PET-MAD-S 1.6 (machine-learned potential) run on Sn₄Si₇C in P3m1, #156 finished: lowest q = 0 optical phonon frequency ν_opt (minus sign if imaginary) = 38.09 cm⁻¹